Computed values

With MVS, we obtain for a TiPdNiGa(110) slab [F$\bar{4}$3m, no. 216] (slab thickness = 8.5 Å) a density of states within about 0.2 eV of the Fermi level of 0.727 states/eV per atom.

Calculations on the neutral vanadium vacancy in VIrCoGa [F$\bar{4}$3m, no. 216] (32 atoms per supercell) with PBEsol+DMFT yield a largest lasting moment of a d shell in the paramagnet of 1.145 μB and a largest instantaneous moment of a d shell of 1.804 μB.

Calculations on VNbO$_{4}$ [C2/c, no. 15] with SevenNet-0 (machine-learned potential) yield a volume of 11 Å³/atom.

Calculations on the neutral fluorine self-interstitial in Na$_{2}$MoF$_{6}$ [P$\bar{3}$1m, no. 162] (27 atoms per supercell) with DFT-PBEsol yield a density of states within about 0.4 eV of the Fermi level of 0.396 states/eV per atom, a spin polarisation near the Fermi level of 99.93 %, a net spin moment of the cell of 5 μB and a largest spin moment on one atom of 1.120 μB.